Crystal	Space group	Method	Remark	K0 [GPa]	experiment
Nb4N	Pm-3m	SevenNet-0 (machine-learned potential)	-	184	-
W3CrO12	R-3	PET-OMAD-S (machine-learned potential)	-	35	-
MnFeP	P4/nmm	PET-OMat-S (machine-learned potential)	-	157	-
HfZrTi2N4	Pmmm	MACE-MPA-0 (machine-learned potential)	-	261	-
L10 CoNi	P4/mmm	MEAM (force field)	-	207	-
Li6LaYAs4	P2/m	SevenNet-0+D3(BJ) (machine-learned potential)	-	67	-
SrMnAsBi	I4/mmm	PET-OMat-S (machine-learned potential)	-	16	-
ZrWZn6	P4/mmm	PET-OMat-S (machine-learned potential)	-	123	-
CaPbF4	P4/mmm	GGA-PBE	-	72	-
rock-salt InP	Fm-3m	PET-OMat-S (machine-learned potential)	-	70	bulk modulus 130 GPa (NaCl, high-pressure phase, extrapolated to zero pressure, ADXD)
LaScAl2O6	P4/mmm	SevenNet-0 (machine-learned potential)	-	207	-
B4Al2Sb2PN3	Pm	MACE-MPA-0 (machine-learned potential)	-	48	-
Gd2O3 (gadolinia)	P-4m2	GGA-PBEsol	-	112	Gd2O3 (C-type cubic, Ia-3): bulk modulus 118 GPa (Birch-Murnaghan fit with B0' = 13.9, high-pressure XRD)
Ta2VN3	P-6	MACE-MPA-0 (machine-learned potential)	-	244	-
PdCd3	Pm-3m	PET-MAD-S 1.6 (machine-learned potential)	-	85	-
CaZn2PAs	P2/m	PET-MAD-S 1.6 (machine-learned potential)	-	58	-
Be2Pd3	Fmmm	PET-OMAD-S (machine-learned potential)	-	177	-
AgNiAl2	P-6m2	PET-OMat-S (machine-learned potential)	-	96	-
W7Co	C2/m	SevenNet-0 (machine-learned potential)	not the ground state	302	-
TiCoAl2	Fm-3m	PET-OMat-S (machine-learned potential)	doubtful: the cell is unstable against strain in DFT	125	-
Cd3In2SnO8	Cm	SevenNet-l3i5+D3(BJ) (machine-learned potential)	-	121	-
cubic double perovskite Ba2CaMoO6	-	GGA-PBEsol	-	123	-
Ti4PdPt3Sn4	P-43m	GGA-PBEsol	-	147	-
alpha-tungsten semicarbide	P-3m1	GGA-PBEsol	-	335	-